Simulation summary

With PBEsol on HSE06 geometries, we obtain for a substitutional Zn impurity at the Ge site in tetragonal GeO2 (charge -1, spin 1/2, about D2h symmetry, nucleus: Ge with 6 O at 1.84 to 1.93 Å, 2.87 Å from the atom with the most spin, mean of 2 alike) (remark: not a gapped ground state in this method) a CQ(⁷³Ge) of -23.2 MHz and a local spin population from Voronoi analysis of -0.001 electrons.